Calculations on CH3CHOH* dissociation to CH2CHOH* + H* at the (0001) surface of ruthenium with rev-vdW-DF2 (remark: not checked against measurements) yield a ΔE of reaction with adsorbates at infinite separation of -0.43 eV.
With RPBE//rev-vdW-DF2, we obtain for CCCH(O)O* dissociation to CCCHO* + O* at the (321) surface of molybdenum (remark: not checked against measurements) a ΔE of reaction with adsorbates at infinite separation of -1.67 eV.